monoclinic CuPt2Mg8 (space group C2/m, #12) by DFT (r2SCAN) -> states at the Fermi level 0.35 per eV per atom
trigonal Ag2PtMg3 (space group P-3m1, #164) by DFT (r2SCAN) -> plasma frequency 7.18 eV, rms Fermi velocity 10.8 ×10⁵ m/s, resistivity times mean free path 10.6 ×10⁻¹⁶ Ω m², lowest plasma frequency 7.04 eV, highest plasma frequency 7.25 eV, resistivity times mean free path along best axis 10.3 ×10⁻¹⁶ Ω m²
monoclinic EuCs3P2S8 (space group P21, #4) by r2SCAN+rVV10 -> electrons per atom (filled shells, S 3p) 4.7, band centre from the Fermi level (filled shells, S 3p) -2.08 eV
monoclinic ScBa2Cl7 (space group P21, #4) by r2SCAN+rVV10 -> nearest neighbours (Sc–Cl) 2.41 Å, nearest neighbours (Ba–Cl) 2.97 Å